DFT results

| Compound | Case | Functional | Remark | Result |
|---|---|---|---|---|
| MoF5* dissociation into MoF4* and F* on Si-terminated Mo3Si(110) with 17.7 preadsorbed Mo atoms per nm² | simulation cell of 1.35 nm² in the surface plane | optB88-vdW//rev-vdW-DF2 | the same calculation in rev-vdW-DF2 missed its lab check on clean surfaces' barriers; further bonds break past the saddle | saddle-point energy with respect to the gaseous reactant -5.83 eV |
| step 1,3-cyclohexadiene* → cyclo[CH2CHCHCHCHCH]* + H* on Mo(110) bearing a precoverage of 3.6 N(CH3)2 per nm² | 1.12 nm² cell, chd: 1,3-cyclohexadiene | optB88-vdW//rev-vdW-DF2 | the same calculation in rev-vdW-DF2 missed its lab check on clean surfaces' barriers; the layer rearranges into a higher form than its reference, and a lower one may exist; any barrier to entering the layer is left out | saddle-point energy with respect to the gaseous reactant -0.78 eV |
| reaction Rh(acac)(CO)2* → Rh(acac)(CO)* + CO* on Rh(211) precovered with 5.6 CH3 per nm² | 1.78 nm² cell, acac: acetylacetonate | RPBE//rev-vdW-DF2 | - | saddle-point energy with respect to the gaseous reactant 1.24 eV; coverage-induced shift of the transition-state energy from its clean-surface value, both relative to the gas phase 2.85 eV |
| reaction Co(Me-amd)2* → Co(CH3NC(CH2)NCH3)(Me-amd)* + H* on Si-terminated CoSi2(111) precovered with 2.7 N(CH3)2 per nm² | 1.49 nm² cell, Me-amd: N,N'-dimethylacetamidinate | RPBE//rev-vdW-DF2 | - | saddle-point energy with respect to the gaseous reactant 1.56 eV; coverage-induced shift of the transition-state energy from its clean-surface value, both relative to the gas phase 2.29 eV |
| the reaction Si3H8* → SiH3SiHSiH3* + H* on Ru/Si-terminated CsCl-type RuSi(110) precovered with 3.1 PF3 per nm² | 0.97 nm² cell | r²SCAN+rVV10//rev-vdW-DF2 | the same calculation in rev-vdW-DF2 missed its lab check on clean surfaces' barriers | saddle-point energy with respect to the gaseous reactant -1.93 eV; coverage-induced shift of the transition-state energy from its clean-surface value, both relative to the gas phase 1.62 eV |
| reaction Ir(acac)(CO)2* → Ir(acac)(CO)* + CO* on Ir(211) precovered with 7.7 NH per nm² | 1.82 nm² cell, acac: acetylacetonate | RPBE//rev-vdW-DF2 | the barrier may be far too high, as the path may not begin at the reactant's lowest pose; the surface itself rearranges; the layer rearranges into a higher form than its reference, and a lower one may exist | saddle-point energy with respect to the gaseous reactant 1.54 eV; coverage-induced shift of the transition-state energy from its clean-surface value, both relative to the gas phase 3.53 eV |
| reaction Ru(Me-amd)2(CO)2* → Ru(Me-amd)2(CO)* + CO* on Ru(10-15) precovered with 5.9 CH3 per nm² | 1.69 nm² cell, Me-amd: N,N'-dimethylacetamidinate | rev-vdW-DF2 | this method missed its lab check on clean surfaces' barriers; the saddle has no imaginary mode on a rigid slab; the layer rearranges into a higher form than its reference, and a lower one may exist; the search may have missed a lower arrangement of the layer | saddle-point energy with respect to the gaseous reactant -1.59 eV; coverage-induced shift of the transition-state energy from its clean-surface value, both relative to the gas phase 3.63 eV |
| the reaction SiH3N(CH3)2* → N(CH3)2* + SiH3* on Si-terminated IrSi(011) (axes b < a < c) precovered with 2.5 CH2CHCH2 per nm² | 1.57 nm² cell | RPBE//rev-vdW-DF2 | the layer rearranges into a higher form than its reference, and a lower one may exist; the path may rise further; any barrier to entering the layer is left out; only an estimate, as no saddle converged | saddle-point energy with respect to the gaseous reactant 1.65 eV |
| the reaction SiCl4* → SiCl3* + Cl* on Si-terminated tetragonal MoSi2(112) precovered with 8.1 Cl per nm² | 1.24 nm² cell | optB88-vdW//rev-vdW-DF2 | the same calculation in rev-vdW-DF2 missed its lab check on clean surfaces' barriers; the layer has a lower arrangement that the search missed; the saddle has no imaginary mode on a rigid slab; the surface itself rearranges; the layer rearranges into a higher form than its reference, and a lower one may exist; may include a further rebuilding of the surface; the saddle is mainly another motion than the bond's breaking | saddle-point energy with respect to the gaseous reactant 1.99 eV; coverage-induced shift of the transition-state energy from its clean-surface value, both relative to the gas phase 1.64 eV |
| the reaction RuCl2(CO)3* → RuCl(CO)3* + Cl* on Al-terminated RuAl(100) precovered with 5.6 CH3 per nm² | 1.07 nm² cell | RPBE//rev-vdW-DF2 | the layer rearranges into a higher form than its reference, and a lower one may exist; any barrier to entering the layer is left out | saddle-point energy with respect to the gaseous reactant 0.32 eV |
| reaction Ni(iPr-amd)2* → Ni(CH3CH(CH2)NC(CH3)NCH(CH3)CH3)(iPr-amd)* + H* on Al/Ni-terminated NiAl(110) precovered with 1.8 CH3CH(CH2)CH3 per nm² | 1.64 nm² cell, iPr-amd: N,N'-diisopropylacetamidinate | RPBE//rev-vdW-DF2 | any barrier to entering the layer is left out | saddle-point energy with respect to the gaseous reactant 3.64 eV |
| SiH2I2(ads) → SiHI2(ads) + H(ads) on Si-terminated NiSi2(111), CO-precovered at 7.8 nm⁻² | simulation cell of 1.15 nm² in the surface plane | r²SCAN+rVV10//rev-vdW-DF2 | the same calculation in rev-vdW-DF2 missed its lab check on clean surfaces' barriers; the layer has a lower arrangement that the search missed; the surface itself rearranges; counts from the reactant's rearranged layer; the top may be too high, as its layer is in a higher form than the reactant's; the layer is metastable | saddle-point energy with respect to the gaseous reactant 0.52 eV |